orthorhombic aluminum antimonate (AlSbO₄) [Cmmm]; derived from the RPA on formation and cohesion (on r2SCAN's orbitals); random-phase approximation (RPA) formation energy E_f normalized per O atom -3.54 eV
O₂PdRh delafossite; derived from the RPA on formation and cohesion (on r2SCAN's orbitals); random-phase approximation (RPA) formation energy E_f normalized per O atom -1.34 eV
rhombohedral B₂BaHfO₆ [R3̄c]; derived from the RPA on formation and cohesion (on r2SCAN's orbitals); random-phase approximation (RPA) formation energy E_f normalized per O atom -5.36 eV
monoclinic calcium orthovanadate (Ca₃V₂O₈) [C2/m]; derived from the RPA on formation and cohesion (on r2SCAN's orbitals); random-phase approximation (RPA) formation energy E_f normalized per O atom -4.82 eV